Zn₅TeSe₄ (No. 119) by DD-RSH-CAM with spin-orbit coupling => computed DD-RSH-CAM minimum direct gap minus fundamental gap 0.00 eV
SrPr₂Si₂S₈ (No. 9) by DD-RSH-CAM (remark: 4f levels left out) => computed DD-RSH-CAM minimum direct gap minus fundamental gap 0.01 eV
Mg2ZnAs2 (P21/m) by DD-RSH-CAM with spin-orbit coupling => computed DD-RSH-CAM minimum direct gap minus fundamental gap 0.28 eV
Ga2GeS (I-42d) by DD-RSH-CAM with spin-orbit coupling => computed DD-RSH-CAM minimum direct gap minus fundamental gap 0.00 eV
SbSiTe₃ (No. 148) by DD-RSH-CAM with spin-orbit coupling => computed DD-RSH-CAM minimum direct gap minus fundamental gap 0.00 eV
usovite (Ba₂CaMgAl₂F₁₄) by DD-RSH-CAM with spin-orbit coupling => computed DD-RSH-CAM minimum direct gap minus fundamental gap 0.00 eV
trichloroborane (No. 176) by DD-RSH-CAM => computed DD-RSH-CAM minimum direct gap minus fundamental gap 0.45 eV
elemental phosphorus (No. 12) by DD-RSH-CAM => computed DD-RSH-CAM minimum direct gap minus fundamental gap 0.38 eV
Sc2Ge2O7 (Fd-3m) by DD-RSH-CAM with spin-orbit coupling => computed DD-RSH-CAM minimum direct gap minus fundamental gap 0.12 eV
calcium metavanadate (No. 12) by DD-RSH-CAM => computed DD-RSH-CAM minimum direct gap minus fundamental gap 0.03 eV
chalcopyrite magnesium silicon diphosphide (No. 122) by DD-RSH-CAM => computed DD-RSH-CAM minimum direct gap minus fundamental gap 0.00 eV
LaV₃O₉ (No. 11) by DD-RSH-CAM with spin-orbit coupling => computed DD-RSH-CAM minimum direct gap minus fundamental gap 0.00 eV
SiBrCl₂ (No. 12) by DD-RSH-CAM with spin-orbit coupling => computed DD-RSH-CAM minimum direct gap minus fundamental gap 0.00 eV
Si2H2S3 (P-421c) by DD-RSH-CAM => computed DD-RSH-CAM minimum direct gap minus fundamental gap 0.00 eV
Na₂OsO₄ (No. 189) by DD-RSH-CAM with spin-orbit coupling => computed DD-RSH-CAM minimum direct gap minus fundamental gap 0.07 eV
trirutile magnesium antimonate by DD-RSH-CAM with spin-orbit coupling => computed DD-RSH-CAM minimum direct gap minus fundamental gap 0.00 eV